β-phase Si<sub>3</sub>N<sub>4</sub>(0001) with NH<sub>2</sub> at 6.0 and NH at 6.0 per nm², following replacement of 4.0 NH<sub>2</sub> per nm² with F, one impact of a neutral 25 eV Ar atom, θ<sub>i</sub> = 0°, aimed at a spot 0.1 Å from the highest-lying Si atom, trajectory line 0.54 Å from H lying 0.8 Å above the top and 0.95 Å from N lying at the top, T = 0 K, depth counted down from the host's highest atom, negative above it by r²SCAN molecular dynamics (remark: the total energy wasn't well conserved; one trajectory, not a mean) -> substrate kinetic energy E<sub>k</sub> at 184.4 fs 7.03 eV, substrate kinetic energy E<sub>k</sub> at 265.3 fs 5.53 eV